Relaxed structures from a DFT study of In on Cd's site at the Cd core of the 30° Shockley partial in CdTe (F-43m)

They can include metastable forms and reference structures, such as a clean host or a free molecule. Learned potentials proposed many of the starting structures, and made any amorphous part.

The defect in the dipole's cell (Cd287InTe288, charge +1), relaxed in r2SCAN:
576
Lattice="24.8616 -22.7179 1.0841 23.4425 22.7179 -1.3517 0 0 18.5481" pbc="T T T"
Cd 33.179 11.877 -0.666
Te 30.52 10.891 -0.551
Cd 17.085 11.748 -0.555
Te 17.123 14.618 -0.554
Te 27.885 7.09 -0.456
Cd 22.485 7.998 -0.451
Cd 30.533 8.072 -0.533
Te 22.479 10.843 -0.49
Cd 25.153 11.8 -0.49
Te 25.175 14.639 -0.465
Cd 19.819 15.543 -0.475
Cd 27.853 15.613 -0.506
Cd 27.945 4.263 -0.366
Te 19.884 18.399 -0.394
Te 27.897 18.445 -0.421
Cd 22.585 19.368 -0.374
Cd 33.453 0.553 -0.214
Te 30.88 -0.514 -0.127
Cd 17.448 0.372 -0.054
Cd 25.516 0.469 -0.138
Te 20.359 -4.25 0.128
Cd 31.101 -3.361 0.1
Cd 23.016 -3.311 0.061
Te 36.601 -4.229 0.191
Te 17.769 -8.035 0.344
Cd 36.595 -7.135 0.321
Cd 15.046 -3.247 0.344
Cd 12.42 -7.073 0.614
Cd 39.304 -3.472 0.601
Te 9.741 -8.032 0.732
Te 12.402 -4.281 0.69
Cd 7.137 -3.281 0.847
Te 39.572 -0.498 0.938
Te 47.579 -0.502 0.855
Cd 44.947 0.482 0.915
Te 7.23 -0.45 0.962
Cd 4.597 0.5 1.087
Te 4.87 3.333 1.326
Cd 7.595 4.251 1.337
Cd 40.008 4.381 1.306
Te 7.654 7.105 1.442
Te 39.919 7.17 1.404
In 37.227 0.777 1.582
Te 13.119 3.175 1.617
Te 37.241 3.52 1.643
Cd 10.373 7.97 1.554
Cd 34.528 8.139 1.627
Te 34.536 10.941 1.643
Cd 13.07 11.771 1.641
Te 15.762 7.032 1.734
Cd 15.777 4.163 1.783
Te 31.895 7.128 1.788
Cd 18.439 7.97 1.819
Te 18.443 10.831 1.771
Te 26.504 10.866 1.828
Cd 21.125 11.769 1.827
Cd 29.171 11.838 1.773
Te 21.156 14.62 1.845
Te 29.182 14.664 1.806
Te 21.265 3.3 1.934
Cd 31.907 4.319 1.87
Te 23.858 7.078 1.875
Cd 26.521 8.033 1.861
Cd 23.842 15.577 1.857
Te 23.896 18.42 1.94
Cd 26.585 19.4 1.905
Cd 13.594 0.303 1.986
Te 29.301 3.295 1.964
Cd 23.925 4.24 1.968
Te 26.879 -0.492 2.191
Te 34.873 -0.501 2.181
Cd 21.509 0.473 2.173
Cd 29.515 0.475 2.173
Te 18.875 -0.486 2.259
Cd 24.409 -18.439 2.441
Te 24.384 -4.257 2.383
Te 32.505 -4.25 2.445
Cd 27.048 -3.327 2.374
Te 21.712 -19.414 2.515
Te 24.473 -15.605 2.527
Cd 27.164 -14.655 2.501
Te 27.18 -11.811 2.524
Cd 29.868 -10.885 2.541
Te 21.784 -8.03 2.542
Te 29.857 -8.03 2.496
Cd 24.454 -7.092 2.485
Cd 35.212 -3.456 2.509
Cd 19.009 -3.308 2.453
Cd 19.176 -14.616 2.621
Te 35.245 -11.873 2.622
Cd 21.823 -10.855 2.567
Cd 32.543 -7.13 2.553
Te 16.373 -4.286 2.628
Te 19.144 -11.804 2.665
Te 37.947 -8.061 2.657
Cd 16.424 -7.093 2.67
Cd 13.775 -10.844 2.847
Cd 40.645 -7.17 2.846
Te 13.757 -8.04 2.914
Te 40.698 -4.284 2.918
Cd 43.426 -3.381 3.009
Cd 11.124 -3.279 3.034
Cd 8.413 -7.074 3.058
Te 8.44 -4.258 3.147
Te 43.584 -0.523 3.216
Te 11.187 -0.476 3.326
Cd 8.578 0.534 3.262
Cd 41.012 0.554 3.321
Te 3.262 -0.476 3.397
Cd 0.619 0.481 3.449
Te 41.182 3.347 3.638
Te 8.947 3.343 3.663
Cd 38.602 8.128 3.747
Cd 11.718 4.171 3.865
Te 11.701 7.041 3.896
Te 35.913 7.207 3.926
Cd 14.398 7.943 4.049
Te 14.408 10.823 3.974
Cd 33.18 11.879 3.971
Te 17.212 3.279 4.146
Cd 35.811 4.431 4.055
Cd 30.533 8.072 4.114
Te 22.479 10.849 4.149
Te 30.521 10.892 4.086
Cd 17.09 11.756 4.085
Cd 25.155 11.803 4.149
Te 17.124 14.624 4.084
Cd 27.853 15.615 4.131
Te 33.262 3.319 4.194
Cd 19.877 4.22 4.243
Te 19.816 7.068 4.151
Te 27.885 7.09 4.181
Cd 22.49 8.005 4.19
Te 25.175 14.642 4.173
Cd 19.82 15.549 4.164
Te 19.879 18.405 4.245
Te 27.898 18.446 4.213
Te 25.302 3.297 4.297
Cd 27.945 4.262 4.279
Cd 22.581 19.368 4.265
Te 14.904 -0.506 4.496
Te 22.875 -0.482 4.501
Te 30.89 -0.518 4.496
Cd 25.519 0.47 4.497
Cd 17.524 0.469 4.581
Cd 33.474 0.538 4.582
Cd 28.411 -18.444 4.733
Te 28.423 -4.265 4.703
Cd 23.024 -3.311 4.698
Te 25.709 -19.404 4.754
Cd 20.448 -18.419 4.846
Te 28.489 -15.6 4.816
Cd 31.192 -14.678 4.848
Cd 25.836 -10.872 4.842
Te 25.809 -8.033 4.806
Cd 28.486 -7.112 4.808
Te 20.371 -4.26 4.77
Cd 31.096 -3.362 4.758
Te 20.471 -15.598 4.933
Cd 23.16 -14.642 4.851
Te 23.154 -11.811 4.883
Te 31.212 -11.822 4.862
Cd 33.913 -10.931 4.941
Te 33.914 -8.053 4.878
Cd 20.436 -7.083 4.865
Te 36.631 -4.228 4.862
Cd 15.029 -3.282 4.946
Cd 17.808 -10.854 4.993
Te 17.773 -8.042 4.983
Cd 36.599 -7.129 4.965
Te 15.125 -11.787 5.152
Cd 12.421 -7.082 5.251
Te 12.397 -4.28 5.348
Cd 39.342 -3.404 5.251
Te 9.74 -8.03 5.369
Cd 7.14 -3.285 5.477
Te 47.578 -0.503 5.491
Te 7.244 -0.452 5.586
Te 39.58 -0.515 5.561
Cd 44.94 0.466 5.555
Cd 4.608 0.501 5.722
Cd 12.494 0.296 5.827
Te 4.879 3.333 5.962
Cd 7.61 4.245 5.995
Cd 39.96 4.406 5.985
Te 7.659 7.1 6.087
Te 39.935 7.197 6.053
Te 13.033 3.163 6.183
Cd 10.381 7.95 6.237
Cd 37.24 0.763 6.259
Te 37.263 3.515 6.3
Cd 34.539 8.135 6.263
Te 34.538 10.938 6.275
Cd 13.064 11.774 6.281
Cd 15.743 4.068 6.441
Te 15.739 6.967 6.375
Te 31.903 7.119 6.422
Te 18.434 10.811 6.408
Cd 29.172 11.836 6.411
Te 29.179 14.661 6.443
Cd 31.917 4.306 6.523
Te 23.862 7.078 6.512
Cd 18.406 7.945 6.459
Cd 26.526 8.032 6.5
Te 26.505 10.865 6.465
Cd 21.114 11.76 6.465
Te 21.152 14.614 6.482
Cd 23.837 15.575 6.495
Cd 26.585 19.398 6.542
Te 21.273 3.299 6.577
Te 29.305 3.288 6.601
Cd 23.932 4.241 6.607
Te 23.895 18.418 6.577
Te 26.88 -0.493 6.824
Cd 21.519 0.47 6.807
Cd 29.522 0.464 6.807
Te 18.885 -0.479 6.891
Te 34.879 -0.513 6.856
Te 24.385 -4.255 7.023
Cd 27.049 -3.327 7.014
Cd 24.403 -18.443 7.078
Cd 27.16 -14.658 7.136
Te 29.849 -8.04 7.131
Cd 24.456 -7.089 7.123
Te 32.493 -4.275 7.083
Cd 35.177 -3.397 7.138
Cd 18.995 -3.305 7.072
Te 21.711 -19.424 7.152
Te 24.47 -15.608 7.162
Te 27.175 -11.816 7.16
Cd 29.862 -10.892 7.176
Cd 21.83 -10.849 7.208
Te 21.786 -8.025 7.184
Cd 32.536 -7.143 7.187
Cd 19.189 -14.604 7.266
Te 35.246 -11.887 7.271
Te 19.151 -11.793 7.306
Te 37.946 -8.064 7.299
Cd 16.424 -7.078 7.3
Te 16.361 -4.275 7.258
Cd 13.776 -10.842 7.485
Cd 40.644 -7.171 7.487
Te 13.76 -8.038 7.552
Te 40.702 -4.297 7.564
Cd 8.409 -7.076 7.698
Cd 43.419 -3.373 7.652
Cd 11.085 -3.219 7.666
Te 8.426 -4.262 7.786
Te 43.59 -0.522 7.863
Cd 8.641 0.424 7.901
Cd 40.989 0.515 7.887
Te 3.264 -0.478 8.028
Cd 0.62 0.479 8.084
Te 11.231 -0.489 8.156
Te 8.928 3.278 8.311
Te 41.189 3.317 8.267
Cd 38.59 8.136 8.386
Cd 11.702 4.025 8.524
Te 11.708 6.944 8.549
Cd 35.847 4.434 8.627
Te 35.905 7.222 8.574
Te 14.402 10.809 8.607
Cd 33.181 11.873 8.605
Cd 14.378 7.93 8.672
Cd 30.54 8.067 8.746
Te 30.522 10.887 8.722
Cd 17.085 11.746 8.72
Te 17.123 14.613 8.722
Te 17.2 3.227 8.79
Te 33.286 3.319 8.833
Te 19.812 7.056 8.782
Te 27.89 7.086 8.817
Cd 22.485 7.998 8.824
Te 22.478 10.844 8.784
Cd 25.153 11.801 8.785
Te 25.174 14.639 8.81
Cd 19.816 15.546 8.8
Cd 27.852 15.613 8.768
Te 25.305 3.295 8.936
Cd 19.85 4.204 8.871
Cd 27.95 4.257 8.915
Te 19.88 18.401 8.883
Te 27.896 18.445 8.853
Cd 22.579 19.368 8.902
Te 14.864 -0.557 8.961
Te 22.873 -0.48 9.142
Te 30.875 -0.515 9.142
Cd 25.52 0.468 9.133
Cd 17.448 0.372 9.22
Cd 33.475 0.517 9.159
Te 28.422 -4.269 9.341
Cd 23.015 -3.311 9.334
Te 25.708 -19.406 9.389
Cd 28.41 -18.447 9.365
Te 25.809 -8.036 9.443
Cd 28.485 -7.114 9.445
Te 20.359 -4.249 9.401
Cd 31.094 -3.356 9.388
Cd 20.438 -18.43 9.48
Te 28.485 -15.602 9.451
Cd 31.183 -14.674 9.481
Cd 23.162 -14.646 9.489
Te 23.157 -11.815 9.521
Te 31.21 -11.819 9.498
Cd 25.837 -10.874 9.48
Te 33.912 -8.047 9.515
Cd 20.431 -7.071 9.503
Te 36.621 -4.221 9.482
Te 20.477 -15.606 9.571
Cd 33.908 -10.917 9.573
Cd 17.807 -10.844 9.631
Te 17.769 -8.032 9.618
Cd 36.596 -7.114 9.6
Cd 15.047 -3.247 9.617
Te 15.126 -11.777 9.792
Cd 12.42 -7.074 9.887
Cd 39.33 -3.395 9.88
Te 9.742 -8.035 10.003
Te 12.403 -4.281 9.963
Cd 7.137 -3.282 10.122
Te 47.585 -0.504 10.13
Te 7.228 -0.45 10.237
Te 39.583 -0.511 10.182
Cd 44.946 0.466 10.193
Cd 4.594 0.498 10.362
Te 4.869 3.331 10.6
Cd 7.594 4.249 10.611
Cd 39.958 4.387 10.598
Te 7.653 7.103 10.716
Te 39.934 7.184 10.681
Cd 37.231 0.762 10.847
Cd 10.372 7.968 10.828
Te 13.118 3.175 10.89
Te 37.257 3.515 10.915
Cd 34.534 8.144 10.902
Te 34.535 10.947 10.917
Cd 13.068 11.771 10.915
Te 15.761 7.031 11.008
Te 18.443 10.83 11.046
Cd 29.174 11.836 11.045
Cd 15.777 4.162 11.057
Cd 31.927 4.303 11.141
Te 23.861 7.078 11.148
Te 31.903 7.119 11.06
Cd 18.439 7.969 11.094
Cd 26.526 8.03 11.133
Te 26.507 10.864 11.101
Cd 21.124 11.769 11.1
Te 21.156 14.621 11.118
Te 29.184 14.662 11.079
Cd 23.84 15.578 11.132
Te 21.266 3.3 11.208
Te 29.31 3.292 11.239
Cd 23.927 4.239 11.241
Te 23.895 18.42 11.214
Cd 26.583 19.4 11.18
Cd 13.594 0.303 11.259
Cd 21.512 0.473 11.446
Cd 29.515 0.468 11.445
Te 18.877 -0.484 11.533
Te 26.875 -0.493 11.464
Te 34.873 -0.508 11.476
Cd 27.045 -3.328 11.647
Cd 24.406 -18.444 11.715
Te 24.381 -4.257 11.657
Te 32.493 -4.275 11.716
Cd 19.01 -3.306 11.727
Te 21.716 -19.424 11.788
Te 24.474 -15.61 11.801
Cd 27.164 -14.66 11.775
Te 27.177 -11.817 11.798
Cd 21.828 -10.852 11.842
Cd 29.864 -10.893 11.815
Te 21.784 -8.027 11.816
Te 29.85 -8.041 11.769
Cd 24.455 -7.091 11.759
Cd 32.535 -7.142 11.824
Cd 35.177 -3.383 11.757
Cd 19.183 -14.609 11.896
Te 35.244 -11.877 11.896
Te 19.15 -11.797 11.94
Te 37.946 -8.065 11.93
Cd 16.424 -7.09 11.944
Te 16.374 -4.284 11.902
Cd 13.774 -10.839 12.123
Cd 40.643 -7.172 12.12
Te 13.757 -8.035 12.189
Te 40.7 -4.298 12.193
Cd 8.415 -7.077 12.331
Cd 43.417 -3.376 12.285
Cd 11.124 -3.28 12.308
Te 8.441 -4.26 12.421
Te 43.589 -0.524 12.5
Cd 8.578 0.533 12.536
Cd 40.988 0.512 12.495
Te 11.187 -0.477 12.6
Te 3.259 -0.476 12.674
Cd 0.614 0.478 12.728
Te 8.947 3.342 12.937
Te 41.189 3.313 12.894
Cd 38.592 8.133 13.006
Cd 11.718 4.171 13.139
Cd 35.846 4.435 13.229
Te 11.7 7.04 13.171
Te 35.906 7.223 13.211
Te 14.407 10.822 13.248
Cd 33.182 11.878 13.247
Cd 14.397 7.943 13.323
Te 17.212 3.279 13.42
Te 19.816 7.068 13.425
Cd 30.54 8.071 13.378
Te 22.481 10.848 13.422
Te 30.523 10.891 13.359
Cd 17.09 11.755 13.361
Cd 25.156 11.803 13.421
Te 17.124 14.622 13.36
Te 25.176 14.641 13.446
Cd 19.819 15.547 13.438
Cd 27.854 15.614 13.404
Te 33.287 3.324 13.467
Cd 19.878 4.22 13.516
Cd 27.95 4.26 13.547
Te 27.89 7.088 13.454
Cd 22.491 8.004 13.462
Te 19.88 18.403 13.518
Te 27.899 18.446 13.486
Cd 22.581 19.368 13.54
Te 25.304 3.297 13.572
Te 14.905 -0.505 13.77
Te 22.876 -0.481 13.776
Te 30.875 -0.511 13.78
Cd 25.52 0.47 13.771
Cd 33.476 0.521 13.766
Cd 17.525 0.469 13.855
Te 25.709 -19.407 14.029
Cd 28.411 -18.446 14.008
Te 20.372 -4.259 14.044
Te 28.418 -4.267 13.976
Cd 31.09 -3.353 14.011
Cd 23.025 -3.31 13.973
Cd 20.437 -18.431 14.112
Te 28.489 -15.602 14.092
Cd 31.191 -14.68 14.123
Cd 23.16 -14.646 14.124
Te 31.212 -11.824 14.136
Cd 25.835 -10.874 14.115
Te 33.913 -8.059 14.15
Te 25.807 -8.035 14.08
Cd 20.437 -7.081 14.139
Cd 28.483 -7.113 14.08
Te 36.617 -4.223 14.109
Te 20.476 -15.607 14.204
Te 23.155 -11.815 14.157
Cd 33.913 -10.934 14.215
Cd 36.594 -7.118 14.229
Cd 15.03 -3.281 14.22
Cd 17.809 -10.851 14.266
Te 17.774 -8.039 14.258
Te 15.127 -11.781 14.427
Cd 12.422 -7.081 14.525
Cd 39.325 -3.411 14.506
Te 9.741 -8.03 14.644
Te 12.397 -4.279 14.623
Cd 7.141 -3.286 14.75
Te 39.578 -0.517 14.805
Te 47.572 -0.503 14.773
Cd 44.931 0.461 14.834
Te 7.244 -0.453 14.86
Cd 4.609 0.501 14.997
Cd 12.494 0.296 15.101
Te 4.88 3.332 15.237
Cd 39.966 4.4 15.212
Cd 7.611 4.245 15.269
Te 39.936 7.191 15.311
Cd 37.227 0.763 15.444
Te 7.659 7.1 15.362
Te 13.033 3.164 15.457
Te 37.265 3.513 15.528
Cd 10.382 7.951 15.511
Cd 34.54 8.138 15.54
Te 15.739 6.967 15.649
Te 34.538 10.942 15.557
Cd 13.065 11.776 15.553
Cd 15.743 4.068 15.715
Te 31.903 7.127 15.698
Cd 18.407 7.944 15.733
Te 18.435 10.811 15.683
Te 26.506 10.865 15.738
Cd 21.116 11.758 15.738
Cd 29.172 11.836 15.682
Te 29.18 14.661 15.716
Cd 31.917 4.314 15.759
Te 23.863 7.079 15.785
Cd 26.526 8.032 15.769
Te 21.154 14.612 15.755
Cd 23.839 15.574 15.769
Cd 26.588 19.397 15.816
Te 21.273 3.299 15.851
Te 29.308 3.293 15.876
Cd 23.932 4.241 15.879
Te 23.898 18.417 15.85
Te 26.876 -0.492 16.104
Te 34.878 -0.51 16.098
Cd 21.52 0.47 16.081
Cd 29.516 0.469 16.08
Te 18.886 -0.479 16.165
Te 24.386 -4.255 16.299
Te 32.487 -4.275 16.344
Cd 18.995 -3.305 16.347
Cd 27.05 -3.326 16.286
Te 21.713 -19.428 16.422
Cd 24.404 -18.445 16.352
Te 24.469 -15.61 16.438
Cd 27.159 -14.659 16.41
Te 27.174 -11.816 16.434
Cd 29.862 -10.892 16.448
Te 29.848 -8.04 16.404
Cd 24.457 -7.089 16.397
Cd 35.167 -3.392 16.375
Cd 19.189 -14.606 16.528
Te 35.246 -11.886 16.546
Cd 21.83 -10.85 16.48
Te 21.786 -8.025 16.458
Cd 32.534 -7.144 16.452
Te 16.362 -4.275 16.533
Te 19.151 -11.795 16.578
Te 37.946 -8.06 16.564
Cd 16.425 -7.077 16.574
Cd 13.776 -10.84 16.757
Te 13.76 -8.036 16.827
Cd 40.644 -7.169 16.758
Te 40.698 -4.287 16.829
Cd 43.424 -3.383 16.923
Cd 11.086 -3.219 16.94
Cd 8.41 -7.075 16.972
Te 8.426 -4.262 17.06
Cd 40.985 0.538 17.077
Te 43.57 -0.527 17.153
Cd 8.642 0.425 17.174
Te 3.265 -0.478 17.304
Te 11.232 -0.488 17.43
Cd 0.621 0.479 17.359
Te 41.189 3.32 17.516
Te 8.929 3.279 17.585
Cd 38.602 8.134 17.638
Cd 11.703 4.026 17.798
Cd 35.828 4.433 17.801
Te 11.709 6.945 17.823
Te 35.916 7.213 17.856
Cd 14.378 7.932 17.945
Te 14.402 10.812 17.88
Te 17.2 3.227 18.064
Te 33.275 3.347 18.105
Cd 19.85 4.204 18.145
Te 19.812 7.056 18.056
Te 14.864 -0.558 18.235
Te 25.303 3.297 18.21
Te 22.872 -0.481 18.418
Cd 28.411 -18.446 18.64
Te 28.427 -4.265 18.616
Te 25.709 -19.405 18.665
Cd 20.451 -18.425 18.745
Te 28.484 -15.601 18.726
Te 25.811 -8.034 18.718
Cd 28.488 -7.113 18.718
Te 20.471 -15.604 18.842
Cd 31.183 -14.673 18.756
Cd 23.16 -14.645 18.762
Te 23.156 -11.815 18.795
Te 31.209 -11.817 18.772
Cd 25.837 -10.873 18.754
Cd 33.906 -10.917 18.847
Te 33.907 -8.044 18.787
Cd 20.431 -7.073 18.777
Cd 17.808 -10.846 18.902
Te 15.126 -11.783 19.064
